Calculated properties

crystal  space group  system  method  remark  result
Zr6NiGe2  P-62m  -  SevenNet-l3i5 (machine-learned potential)  -  c44 45.78 GPa; Hill-averaged Poisson ratio 0.365; polycrystalline longitudinal sound velocity 4.974 km/s; speed of sound (shear waves, polycrystal) 2.293 km/s; Debye temperature from elastic wave velocities 283.6 K
LuNiC2  P4/nmm  -  r²SCAN  -  a-axis length 3.438 Å; unit-cell edge length c 7.350 Å; mass density 9.849 g/cm³; mean nearest-neighbour distance 1.791 Å
RuPt4NiSi4  Amm2  -  PBEsol  -  V/N 14 Å3/atom
Mg2Zn2S3Se  R3m  -  mBJ  -  hole eff. mass (directional harmonic avg.) 0.822 m0; median photon energy of the optical transitions 7.805 eV
VCrAs2  Pmc21  -  PBEsol  -  N(E) within ~0.2 eV of EF 0.795 states/eV per atom; G_VRH 100.7 GPa; E_VRH 251.8 GPa; Hill-averaged Poisson ratio 0.250; polycrystalline longitudinal sound velocity 6.382 km/s; speed of sound (shear waves, polycrystal) 3.684 km/s
V2MoIr9  P4/mmm  -  r²SCAN  -  bulk elastic modulus 352 GPa
NbWMo2  Fm-3m  in the unit cell of NbWCr2  HISS  doubtful  Fermi velocity averaged over the Fermi surface 9.860 10⁵ m/s
Zr2FeSi2  C2/m  -  PET-OMat-S (machine-learned potential)  -  bulk elastic modulus 156 GPa